DFT results

Task: estimate the SCAN+rVV10 result for K1 P2 Rb1 Zn2 in P-3m1.
Answer: electron effective mass 0.17 electron masses

Task: estimate the rev-vdW-DF2 result for a Cd-for-Ge substitution (CdGe) in As2 Ge2 Te5 in P-3m1 (1 out of 8).
Answer: substitution energy -0.38 eV

Q: What does HSE12 give for a (10-10) slab of Fe3 Ru1 Ta2 in P6<sub>3</sub>/mmc (12.4 Å thick layer)?
A: The theoretical band gap is 0.00 eV.

Q: What does MACE-MPA-0 (machine-learned potential) give for a neutral O vacancy defect (VO) (site 2 of 3) in tantalum pentoxide in Cmmm (supercell of 28 atoms, under tantalum-rich conditions)?
A: The formation energy is 1.41 eV.

Task: estimate the MACE-MPA-0+D3(BJ) (machine-learned potential) result for neutral antisite Te on the I sublattice (TeI) in H1 Hf1 I1 Te1 in R3m (28 atoms per supercell, pure elements as reference).
Answer: formation energy 0.91 eV

Q: What does HSE06 give for a (101) slab of Hf2 Ir3 Mg1 in P4/mmm (12.0 Å thick layer)?
A: The work function is 3.50 eV.

Task: estimate the r2SCAN+rVV10 result for Co1 Ni3 Ti4 in Amm2.
Answer: formation energy -0.36 eV per atom

Q: What does HSE06 give for Mg substituting for In (site 3 of 4) in In4Sn3O12 in P1 (1 in 8)?
A: The theoretical widest gap near the Fermi level is 1.901 eV, the theoretical gap between filled and empty levels is 1.901 eV, the net spin moment of the cell is 1 μB and the largest spin moment on one atom is 0.507 μB.
When In4Sn3O12 (R-3) is measured, the optical gap is 3.5 eV (rough estimate from transmission spectrum, degenerate n-type sputtered film, optical transmission).

Q: What does N12 give for a Pb-for-Mn substitution (PbMn) in B2 MnPd (1 out of 16) (remark: doubtful: it includes the strain energy of another functional's geometry)?
A: The substitution energy is 0.03 eV.

Q: What does PBEsol give for the (001) surface of BaCaSb in P4/nmm (17.6 Å film)?
A: The density of states within about 0.2 eV of the Fermi level is 1.677 states/eV per atom.

Q: What does DD-RSH-CAM give for S4 Se3 Zn7 in Cm?
A: The theoretical widest gap near the Fermi level is 3.150 eV and the theoretical gap between filled and empty levels is 3.150 eV.

Task: estimate the PBEsol result for Rh substituting for Sr in infinite-layer SrCuO2 in P4/mmm (1 in 8).
Answer: substitution energy 6.23 eV